Computed values

crystal  case  theory  remark  magnetic moment of the Co solute [μ_B]
substitutional Co on the Ni site of the Σ9(221)[1-10] symmetric tilt grain boundary in CsCl-type NiAl  number of solute atoms per unit GB area = 4.06 nm⁻²  DFT-LDA  a lower structure may exist; the solute's site lies off the boundary plane; the functionals differ on the solute's moment  0.00
Co solute at the fcc Cu Σ7 (321)[-111] STGB  dopant on Cu site, 1.05 dopant atoms/nm²  GGA-PBEsol  the solute's site lies off the boundary plane  1.29